Within DFT-PBE, Na3Cl2I in P-3m1, trigonal is found to have a ΔH_f of -1.7 eV per atom.
Within PBE0@PBE, Na4GeO4 in P-1, triclinic is found to have a calculated E_gap of 5.4 eV.
Within PBE+D3(BJ), PbMgSSe in P3m1, trigonal is found to have an orientationally averaged effective hole mass (harmonic average) of 0.314 m0.
Si5C3Ge2 in Imm2, orthorhombic (+1% [001] uniaxial strain) was studied in DFT-PBE, where its longest C bond length in the first coordination shell equals 1.936 Å and its avg. transverse strain ε_T equals -0.239 %.
Within DFT (LDA), a sheet of Sb2Te3 is found to have an electron affinity of 4.4 eV.
PtNiCuAl3 in P3m1, trigonal was studied in DFT-PBEsol, where its crystal density equals 8.479 g/cm3, its average nearest-neighbor distance equals 2.520 Å, its cell parameter a equals 4.183 Å, its c lattice constant equals 5.147 Å and its Pt-site bond length averaged over the 14 nearest neighbours equals 2.747 Å.
Within SevenNet-0 (machine-learned potential), RuCu in P4/mmm, tetragonal is found to have a lowest Γ-point phonon frequency excluding acoustic modes (imaginary reported as negative) of 125.7 cm-1.
Within DFT-PBEsol, rhombohedral B13C2 (-1.5% (10-10) biaxial strain) is found to have a mean density of states in a window of roughly ±0.4 eV centred on E_F of 0.198 states/eV per atom.
beta-Sn3N4 was studied in PET-MAD-S 1.6 (machine-learned potential), where its V/N equals 17 Å³ per atom.
Within DFT (LDA), fluorite CaF2 (-1.5% [110] uniaxial strain) (remark: doubtful: it includes the strain energy of another functional's geometry) is found to have an elastic strain energy of -1.882 meV/atom.
BaAl4 in I4/mmm, tetragonal (external pressure of 4 GPa) was studied in PBE+SOC, where its calculated E_gap equals 0.0 eV.
Pb5S3Te2 in R-3m, rhombohedral (-0.8% (0001) biaxial strain) was studied in DFT-PBEsol, where its cell parameter a equals 4.290 Å, its c lattice constant equals 53.37 Å, its crystal density equals 8.126 g/cm3, its average nearest-neighbor distance equals 3.007 Å, its shortest bond length from Te to its first coordination sphere equals 3.182 Å and its longest Te bond length in the first coordination shell equals 3.185 Å.